DFT results

Compound  Symmetry  System  Theory  Remark  Result
hexagonal SiC  P6<sub>3</sub>mc  O_C at an a-type edge threading dislocation, 4H polytype, Burgers vector 1/3⟨11-20⟩, line along [0001], glide plane (1-100), lowest core structure found, one defect per 10.1 Å of line  dielectric-dependent r²SCAN hybrid on r²SCAN geometries  the same calculation in r2SCAN missed its lab check in Si; may not be converged with the cell's size; a better reconstructed core would probably bind less  binding energy to the dislocation (positive if they attract, Fermi level at mid-gap, charge 0 at the core and +2 in the bulk) 4.79 eV
Si  Fd-3m  Ir on Si's site at the Frank partial of interstitial type, Burgers vector 1/3⟨111⟩, line along ⟨110⟩, fault plane (111), core structure: 5/7 ring, with every atom fourfold, one defect per 15.4 Å of line  dielectric-dependent r²SCAN hybrid on r²SCAN geometries  the same calculation in r2SCAN missed its lab check  binding energy to the dislocation (positive if they attract, Fermi level at mid-gap, charge -1 at the core and +1 in the bulk) 1.14 eV
cubic InP  F-43m  V_P at the In core of the 90° Shockley partial dislocation, Burgers vector 1/6⟨112⟩, line along ⟨110⟩, glide plane (111), core structure: glide set, with the double-period reconstruction, one defect per 16.7 Å of line  HSE06 on r²SCAN geometries  the same calculation in r2SCAN missed its lab check in Si; includes the potential of a charged line, which depends on the cell  binding energy to the dislocation (positive if they attract, charge +1) 1.54 eV